r2SCAN+U run on rhombohedral NaSr3CoO6 (R-3c, No. 167) finished: field gradient Vzz (Na) = -2.21 ×10²¹ V/m², field gradient's asymmetry (Na) = 0.00, quadrupole coupling size (Na) = 5.55 MHz, highest NQR line (Na) = 2.78 MHz, field gradient Vzz (Sr) = -9.03 ×10²¹ V/m², field gradient's asymmetry (Sr) = 0.24